{"compound": "In4Ge", "space_group": "C2/m", "method": "r²SCAN", "K0 [GPa]": 44}
{"compound": "TaDy3O7", "space_group": "No. 20", "method": "r²SCAN", "K0 [GPa]": 155}
{"compound": "IrMgO4", "space_group": "No. 14", "method": "r²SCAN", "K0 [GPa]": 167}
{"compound": "La3IrBr3", "space_group": "I4132", "method": "r2SCAN+rVV10", "K0 [GPa]": 33}